Task: estimate the rVV10 result for Sb₂CrS₆ (C2/m, #12) (remark: without LO-TO splitting).
Answer: top zone-centre optical mode 328 cm^-1

Task: estimate the PET-OMAD-S (machine-learned potential) result for Zr2TiN2 (C2/m) (remark: without LO-TO splitting).
Answer: top zone-centre optical mode 592 cm^-1

Task: estimate the PET-OMat-S (machine-learned potential) result for GaCr₂N (R3m, #160) (remark: without LO-TO splitting).
Answer: top zone-centre optical mode 544 cm^-1

Q: What does EAM (force field) give for NiTiZr₂ (P4mm, #99) (remark: doubtful: it relaxed to a cell whose proportions differ from the given one's by over 8%; without LO-TO splitting)?
A: The top zone-centre optical mode is 249 cm^-1.

Task: estimate the DFT-r2SCAN result for Ti₃ZrC₂S₂ (P3m1, #156) (remark: without LO-TO splitting).
Answer: top zone-centre optical mode 596 cm^-1

Q: What does PET-OMAD-S (machine-learned potential) give for TiRh8 (I4/mmm) (remark: without LO-TO splitting)?
A: The top zone-centre optical mode is 254 cm^-1.

Q: What does SevenNet-l3i5 (machine-learned potential) give for ZnHgS₂ (Pmc2₁, #26) (remark: without LO-TO splitting)?
A: The top zone-centre optical mode is 291 cm^-1.

Q: What does Stillinger-Weber (force field) give for Zn₅STe₄ (Imm2, #44) (remark: without LO-TO splitting)?
A: The top zone-centre optical mode is 411 cm^-1.

Task: estimate the EAM (force field) result for Cu₃Zr₄ (I4/mmm, #139) (remark: without LO-TO splitting).
Answer: top zone-centre optical mode 209 cm^-1

Q: What does DFT-PBEsol give for CoPd4Ni3 (P3m1) (remark: without LO-TO splitting)?
A: The top zone-centre optical mode is 293 cm^-1.

Task: estimate the DFT-PBEsol result for In₆NiRh₅ (P2/m, #10) (remark: without LO-TO splitting).
Answer: top zone-centre optical mode 207 cm^-1

Task: estimate the EAM (force field) result for PdNiAu6 (I4/mmm) (remark: without LO-TO splitting).
Answer: top zone-centre optical mode 168 cm^-1

Task: estimate the PET-OMat-S (machine-learned potential) result for Ca4S3 (R-3m) (remark: without LO-TO splitting).
Answer: top zone-centre optical mode 277 cm^-1

Q: What does MACE-MPA-0 (machine-learned potential) give for AlGa₂Ca₄ (R3̄m, #166) (remark: without LO-TO splitting)?
A: The top zone-centre optical mode is 201 cm^-1.

Task: estimate the SevenNet-0 (machine-learned potential) result for CrKCs₂Br₆ (Fm3̄m, #225) (remark: without LO-TO splitting).
Answer: top zone-centre optical mode 246 cm^-1

Task: estimate the PET-OMat-S+D3(BJ) (machine-learned potential) result for GaIn₃Se₃S (Pmc2₁, #26) (remark: without LO-TO splitting).
Answer: top zone-centre optical mode 284 cm^-1

Task: estimate the MACE-MPA-0+D3(BJ) (machine-learned potential) result for HgAsP (R3m, #160) (remark: without LO-TO splitting).
Answer: top zone-centre optical mode 322 cm^-1

Q: What does DFT-PBEsol give for Al₂PdPt₈ (C2/m, #12) (remark: without LO-TO splitting)?
A: The top zone-centre optical mode is 311 cm^-1.

Q: What does DFT-PBEsol give for Zn₈Ir (I4/mmm, #139) (remark: without LO-TO splitting)?
A: The top zone-centre optical mode is 197 cm^-1.

Q: What does DFT-PBEsol give for BiGaCsH (P3m1, #156) (remark: without LO-TO splitting)?
A: The top zone-centre optical mode is 1552 cm^-1.

Q: What does DFT-PBEsol give for AlAuScLi (F4̄3m, #216) (remark: without LO-TO splitting)?
A: The top zone-centre optical mode is 380 cm^-1.

Task: estimate the DFT-PBEsol result for RhBa₂ (P3̄m1, #164) (remark: without LO-TO splitting).
Answer: top zone-centre optical mode 108 cm^-1

Task: estimate the MACE-MPA-0 (machine-learned potential) result for Ni₃La₃Ge₂ (Cmcm, #63) (remark: without LO-TO splitting).
Answer: top zone-centre optical mode 222 cm^-1

Q: What does DFT-PBEsol give for ZnAgAu₂ (R3̄m, #166) (remark: without LO-TO splitting)?
A: The top zone-centre optical mode is 201 cm^-1.